## Y2Pt2BiSb (R3m), point defect Si_Sb, on 1 of 4 sublattice sites
AM05 results
calculated gap between filled and empty levels: 0.000 eV